1. P42/nmc tetragonal Hf0.5Zr0.5O2, Dy on 6.25% of cation sites, compensating O vacancies on 1.56% of O sites, fully relaxed, single Hf15Zr15Dy2O63 SQS: HSE06 hybrid DFT (remark: not checked against measurements) short lattice constant of the pseudocubic cell 5.085 Å, intermediate edge length of the pseudocubic cell 5.094 Å, longest pseudocubic axis 5.176 Å
2. monoclinic (P21/c) Hf0.5Zr0.5O2 with In on 3.12% of the cation sites and Ta on 3.12% of the cation sites, stress-free, one quasi-random Hf15Zr15InTaO64 cell: HSE06 hybrid DFT (remark: not checked against measurements) short lattice constant of the pseudocubic cell 5.136 Å, intermediate edge length of the pseudocubic cell 5.181 Å, longest pseudocubic axis 5.313 Å
3. Sc,F-codoped t-Hf0.5Zr0.5O2 (P42/nmc) with 6.25% Sc on the cation sublattice and 3.12% F on the anion sublattice, fully relaxed, single Hf15Zr15Sc2O62F2 SQS: r2SCAN meta-GGA (remark: not checked against measurements) short lattice constant of the pseudocubic cell 5.080 Å, intermediate edge length of the pseudocubic cell 5.082 Å, longest pseudocubic axis 5.216 Å
4. monoclinic (P21/c) Hf0.5Zr0.5O2 with Sc on 6.25% of the cation sites and compensating vacancies on 1.56% of the O sites, clamped to the polar phase's (111) plane at 0% biaxial strain, in its own lowest orientation, one quasi-random Hf15Zr15Sc2O63 cell: r2SCAN meta-GGA (remark: not checked against measurements; the monoclinic phase is strongly distorted) short lattice constant of the pseudocubic cell 5.081 Å, intermediate edge length of the pseudocubic cell 5.190 Å, longest pseudocubic axis 5.402 Å
5. antipolar orthorhombic Pbca Hf0.5Zr0.5O2 with cation fractions of 6.25% gallium and 6.25% tantalum, fully relaxed, single Hf14Zr14Ga2Ta2O64 SQS: r²SCAN+rVV10 (remark: not checked against measurements) short lattice constant of the pseudocubic cell 4.986 Å, intermediate edge length of the pseudocubic cell 5.045 Å, longest pseudocubic axis 5.213 Å
6. La-doped tetragonal ZrO2 (P42/nmc, 12.5% cation substitution, 3.12% of O sites vacant for charge compensation) with dopants sequentially filling adjacent cation planes perpendicular to the b axis of the polar phase, Zr28La4O62 cell at its equilibrium lattice parameters: r2SCAN meta-GGA (remark: not checked against measurements; the tetragonal cell is distorted, and is tetragonal only on average) short lattice constant of the pseudocubic cell 5.173 Å, intermediate edge length of the pseudocubic cell 5.194 Å, longest pseudocubic axis 5.223 Å
7. ZrO2 + 6.25 at.% Al (cation basis), orthorhombic Pbca, antipolar, with 1.56% of O sites empty to balance the dopant charge, polar-phase (111) in-plane lattice, ε∥ = 0%, this phase in its lowest-energy epitaxial orientation, single quasirandom Zr30Al2O63 supercell: r²SCAN+rVV10 (remark: not checked against measurements) short lattice constant of the pseudocubic cell 5.046 Å, intermediate edge length of the pseudocubic cell 5.079 Å, longest pseudocubic axis 5.235 Å
8. Ti-substituted Pca2₁ Hf0.5Zr0.5O2, 6.25% of cation sites, polar-phase (001) in-plane lattice, ε∥ = -1%, this phase in its lowest-energy epitaxial orientation, single quasirandom Hf15Zr15Ti2O64 supercell: r²SCAN+rVV10 (remark: not checked against measurements) short lattice constant of the pseudocubic cell 4.968 Å, intermediate edge length of the pseudocubic cell 5.080 Å, longest pseudocubic axis 5.190 Å
9. tetragonal (P42/nmc) ZrO2 with Ge on 6.25% of the cation sites, clamped to the polar phase's (001) plane at +1% biaxial strain, in its own lowest orientation, one quasi-random Zr30Ge2O64 cell: r²SCAN+rVV10 (remark: not checked against measurements; the tetragonal cell is distorted, and is tetragonal only on average) short lattice constant of the pseudocubic cell 5.050 Å, intermediate edge length of the pseudocubic cell 5.093 Å, longest pseudocubic axis 5.349 Å
10. monoclinic P21/c ZrO2 doped with 6.25% Ce on the cation sites, polar-phase (001) in-plane lattice, ε∥ = -1%, this phase in its lowest-energy epitaxial orientation, single quasirandom Zr30Ce2O64 supercell: DFT-LDA (remark: not checked against measurements) short lattice constant of the pseudocubic cell 4.993 Å, intermediate edge length of the pseudocubic cell 5.177 Å, longest pseudocubic axis 5.300 Å
11. O-deficient monoclinic ZrO2 (P21/c) with 1.56% of O sites vacant and uncompensated, Zr32O63 cell at its equilibrium lattice parameters: DFT (PBEsol) (remark: not checked against measurements) short lattice constant of the pseudocubic cell 5.126 Å, intermediate edge length of the pseudocubic cell 5.215 Å, longest pseudocubic axis 5.284 Å
12. antipolar orthorhombic Pbca HfO2 with cation fractions of 12.5% yttrium and 12.5% niobium, fully relaxed, single Hf24Y4Nb4O64 SQS: DFT (PBEsol) (remark: not checked against measurements) short lattice constant of the pseudocubic cell 5.010 Å, intermediate edge length of the pseudocubic cell 5.069 Å, longest pseudocubic axis 5.229 Å
13. Ce-substituted Pbca HfO2 (antipolar orthorhombic), Ce/(all cations) = 9.38%, fully relaxed, single Hf29Ce3O64 SQS: DFT-LDA short lattice constant of the pseudocubic cell 4.996 Å, intermediate edge length of the pseudocubic cell 5.046 Å, longest pseudocubic axis 5.200 Å
14. monoclinic (P21/c) HfO2:Ce, 12.5% cation substitution, dopants in successive adjacent cation planes perpendicular to the polar phase's c direction, Hf28Ce4O64 cell at its equilibrium lattice parameters: r²SCAN+rVV10 short lattice constant of the pseudocubic cell 5.140 Å, intermediate edge length of the pseudocubic cell 5.241 Å, longest pseudocubic axis 5.301 Å
15. Ti-substituted Pbca Hf0.5Zr0.5O2 (antipolar orthorhombic), Ti/(all cations) = 12.5%, fully relaxed, single Hf14Zr14Ti4O64 SQS: DFT-LDA (remark: not checked against measurements) short lattice constant of the pseudocubic cell 4.926 Å, intermediate edge length of the pseudocubic cell 4.984 Å, longest pseudocubic axis 5.159 Å
16. P42/nmc tetragonal HfO2, Gd on 12.5% of cation sites, compensating O vacancies on 3.12% of O sites, polar-phase (111) in-plane lattice, ε∥ = -2%, this phase in its lowest-energy epitaxial orientation, single quasirandom Hf28Gd4O62 supercell: DFT-LDA (remark: not checked against measurements; the tetragonal cell is distorted, and is tetragonal only on average) short lattice constant of the pseudocubic cell 5.050 Å, intermediate edge length of the pseudocubic cell 5.054 Å, longest pseudocubic axis 5.061 Å
17. monoclinic P21/c HfO2 doped with 6.25% C on the cation sites, fully relaxed, single Hf30C2O64 SQS: r²SCAN+rVV10 (remark: not checked against measurements) short lattice constant of the pseudocubic cell 5.126 Å, intermediate edge length of the pseudocubic cell 5.137 Å, longest pseudocubic axis 5.291 Å
18. antipolar orthorhombic (Pbca) HfO2 with Ba on 6.25% of the cation sites and compensating vacancies on 3.12% of the O sites, stress-free, one quasi-random Hf30Ba2O62 cell: DFT (PBEsol) (remark: not checked against measurements) short lattice constant of the pseudocubic cell 4.990 Å, intermediate edge length of the pseudocubic cell 5.108 Å, longest pseudocubic axis 5.263 Å
19. antipolar Pbca polymorph of ZrO2 co-substituted with yttrium (6.25% of metal sites) and germanium (3.12% of metal sites) and compensated by oxygen vacancies (1.56% of oxygen sites), fully relaxed, single Zr29Y2GeO63 SQS: r2SCAN meta-GGA (remark: not checked against measurements) short lattice constant of the pseudocubic cell 5.067 Å, intermediate edge length of the pseudocubic cell 5.097 Å, longest pseudocubic axis 5.273 Å
20. HfO2 + 6.25 at.% Al (cation basis), orthorhombic Pbca, antipolar, with 1.56% of O sites empty to balance the dopant charge, polar-phase (001) in-plane lattice, ε∥ = -1%, this phase in its lowest-energy epitaxial orientation, single quasirandom Hf30Al2O63 supercell: r2SCAN meta-GGA (remark: not checked against measurements) short lattice constant of the pseudocubic cell 4.960 Å, intermediate edge length of the pseudocubic cell 5.055 Å, longest pseudocubic axis 5.191 Å
21. monoclinic P21/c HfO2 doped with 6.25% Si on the cation sites, polar-phase (111) in-plane lattice, ε∥ = -2%, this phase in its lowest-energy epitaxial orientation, single quasirandom Hf30Si2O64 supercell: r²SCAN+rVV10 (remark: not checked against measurements; the monoclinic phase is strongly distorted) short lattice constant of the pseudocubic cell 4.990 Å, intermediate edge length of the pseudocubic cell 5.125 Å, longest pseudocubic axis 5.343 Å
22. t-Hf0.5Zr0.5O2 (space group P42/nmc) co-doped with 3.12% La and 3.12% Y on cation sites plus 1.56% compensating V_O per O site, fully relaxed, single Hf15Zr15LaYO63 SQS: r²SCAN+rVV10 (remark: not checked against measurements; the tetragonal cell is distorted, and is tetragonal only on average) short lattice constant of the pseudocubic cell 5.106 Å, intermediate edge length of the pseudocubic cell 5.106 Å, longest pseudocubic axis 5.189 Å
23. tetragonal (P42/nmc) ZrO2, clamped to the polar phase's (101) plane at -3% biaxial strain, in its own lowest orientation: DFT (PBEsol) (remark: not checked against measurements) short lattice constant of the pseudocubic cell 4.899 Å, intermediate edge length of the pseudocubic cell 5.106 Å, longest pseudocubic axis 5.203 Å
24. Ga-doped m-ZrO2 (P21/c), 6.25 cat% Ga, with 1.56% compensating O vacancies, polar-phase (111) in-plane lattice, ε∥ = +3%, this phase in its lowest-energy epitaxial orientation, single quasirandom Zr30Ga2O63 supercell: r2SCAN meta-GGA (remark: not checked against measurements) short lattice constant of the pseudocubic cell 5.011 Å, intermediate edge length of the pseudocubic cell 5.188 Å, longest pseudocubic axis 5.335 Å
25. P42/nmc tetragonal HfO2, Sc on 12.5% of cation sites, compensating O vacancies on 3.12% of O sites, fully relaxed, single Hf28Sc4O62 SQS: DFT (PBEsol) (remark: not checked against measurements; the tetragonal cell is distorted, and is tetragonal only on average) short lattice constant of the pseudocubic cell 5.058 Å, intermediate edge length of the pseudocubic cell 5.058 Å, longest pseudocubic axis 5.121 Å
26. lutetium and tantalum co-doped tetragonal-phase Hf0.5Zr0.5O2 (P42/nmc), at 3.12% and 3.12% of cation sites, respectively, fully relaxed, single Hf15Zr15LuTaO64 SQS: DFT (PBEsol) (remark: not checked against measurements) short lattice constant of the pseudocubic cell 5.057 Å, intermediate edge length of the pseudocubic cell 5.061 Å, longest pseudocubic axis 5.177 Å
27. Nd-doped m-HfO2 (P21/c), 6.25 cat% Nd, with 1.56% compensating O vacancies, polar-phase (001) in-plane lattice, ε∥ = -2%, this phase in its lowest-energy epitaxial orientation, single quasirandom Hf30Nd2O63 supercell: DFT (PBEsol) (remark: not checked against measurements) short lattice constant of the pseudocubic cell 4.940 Å, intermediate edge length of the pseudocubic cell 5.149 Å, longest pseudocubic axis 5.359 Å
28. Gd-doped m-ZrO2 (P21/c), 12.5 cat% Gd, with 3.12% compensating O vacancies, polar-phase (001) in-plane lattice, ε∥ = 0%, this phase in its lowest-energy epitaxial orientation, single quasirandom Zr28Gd4O62 supercell: r²SCAN+rVV10 (remark: not checked against measurements) short lattice constant of the pseudocubic cell 5.110 Å, intermediate edge length of the pseudocubic cell 5.293 Å, longest pseudocubic axis 5.328 Å
29. non-polar orthorhombic (Pbcn) HfO2 with Lu on 12.5% of the cation sites and Ta on 12.5% of the cation sites, stress-free, one quasi-random Hf24Lu4Ta4O64 cell: r²SCAN+rVV10 (remark: not checked against measurements) short lattice constant of the pseudocubic cell 4.907 Å, intermediate edge length of the pseudocubic cell 5.212 Å, longest pseudocubic axis 5.720 Å
30. antipolar Pbca polymorph of Hf0.5Zr0.5O2 co-substituted with yttrium (6.25% of metal sites) and titanium (3.12% of metal sites) and compensated by oxygen vacancies (1.56% of oxygen sites), fully relaxed, single Zr15Hf14Y2TiO63 SQS: r²SCAN+rVV10 (remark: not checked against measurements) short lattice constant of the pseudocubic cell 5.039 Å, intermediate edge length of the pseudocubic cell 5.069 Å, longest pseudocubic axis 5.248 Å
31. Ti-doped tetragonal Hf0.5Zr0.5O2 (P42/nmc) with 18.8% of the cation sites substituted, fully relaxed, single Hf13Zr13Ti6O64 SQS: HSE06 hybrid DFT (remark: not checked against measurements; the tetragonal cell is distorted, and is tetragonal only on average) short lattice constant of the pseudocubic cell 5.037 Å, intermediate edge length of the pseudocubic cell 5.050 Å, longest pseudocubic axis 5.272 Å
32. monoclinic (P21/c) HfO2 with Be on 3.12% of the cation sites and compensating vacancies on 1.56% of the O sites, stress-free, one quasi-random Hf31BeO63 cell: HSE06 hybrid DFT (remark: not checked against measurements) short lattice constant of the pseudocubic cell 5.117 Å, intermediate edge length of the pseudocubic cell 5.169 Å, longest pseudocubic axis 5.303 Å